DFT results

We ran HSE06//r2SCAN+rVV10 on initially bare monoclinic ZrO2(-111), after replacing 10.5 O per nm² by S (1.33 nm² cell) (remark: a rebuilt layer, which a real surface needn't reach) and found that its highest occupied level of the slab's upper half (relative to vacuum) is -7.14 eV and its lowest unoccupied level of the slab's upper half (relative to vacuum) is -4.47 eV. When AlN(0001) with every outermost Al singly capped (NH₂:NH₃ = 3:1), following NH₂ → Cl ligand exchange at 3.0 nm⁻² (1.00 nm² surface cell) is calculated with r2SCAN+rVV10 (remark: the polar slab has an unscreened field), the highest occupied level of the slab's upper half (relative to vacuum) is -5.66 eV. We ran HSE06//r2SCAN+rVV10 on HF/a-HfO₂ (coverage 10.0 nm⁻², clean starting surface) (1.20 nm² surface cell) (remark: a rebuilt layer, which a real surface needn't reach; one patch of a glass that a learned potential made) and found that its highest occupied level of the slab's upper half (relative to vacuum) is -7.78 eV and its lowest unoccupied level of the slab's upper half (relative to vacuum) is -2.28 eV. We ran HSE06//r2SCAN+rVV10 on a rearranged form of fluorinated β-Ga2O3(010), with terminal F and bridging F, after replacing 2.9 O per nm² by 2 F each (1.37 nm² cell) (remark: a rebuilt layer, which a real surface needn't reach) and found that its highest occupied level of the slab's upper half (relative to vacuum) is -10.22 eV and its lowest unoccupied level of the slab's upper half (relative to vacuum) is -4.92 eV. We ran HSE06//r2SCAN+rVV10 on initially bare Si0.5Ge0.5(100), with buckled dimers (p(2×2)), after adsorbing 4.9 Br per nm² (1.23 nm² surface cell) (remark: one random arrangement of the alloy; r2SCAN+rVV10 missed its lab check on level shifts) and found that its highest occupied level of the slab's upper half (relative to vacuum) is -6.13 eV and its lowest unoccupied level of the slab's upper half (relative to vacuum) is -5.11 eV. When initially bare anatase TiO2(101), after replacing 1.7 O per nm² by S (1.16 nm² surface cell) is calculated with r2SCAN+rVV10, the highest occupied level of the slab's upper half (relative to vacuum) is -6.85 eV and the lowest unoccupied level of the slab's upper half (relative to vacuum) is -5.31 eV. When F-bearing a-SiO₂ in a rearranged geometry after 1:2 exchange of O for F at 1.4 O sites/nm² (1.45 nm² surface cell) is calculated with r2SCAN+rVV10 (remark: one patch of a glass that a learned potential made), the highest occupied level of the slab's upper half (relative to vacuum) is -9.33 eV and the lowest unoccupied level of the slab's upper half (relative to vacuum) is -2.44 eV. When Si(100)-(2×1), with one H on each dimer atom, after replacing 1.7 H per nm² by I (1.18 nm² cell) is calculated with r2SCAN+rVV10 (remark: this method missed its lab check on level shifts), the highest occupied level of the slab's upper half (relative to vacuum) is -5.56 eV and the lowest unoccupied level of the slab's upper half (relative to vacuum) is -4.13 eV. When hydroxylated α-Al₂O₃(0001) with 15.3 × 10¹⁴ bridging OH cm⁻², after replacing 10.2 × 10¹⁴ OH cm⁻² by F (1.37 nm² surface cell) is calculated with HSE06//r2SCAN+rVV10, the highest occupied level of the slab's upper half (relative to vacuum) is -9.15 eV and the lowest unoccupied level of the slab's upper half (relative to vacuum) is -0.85 eV.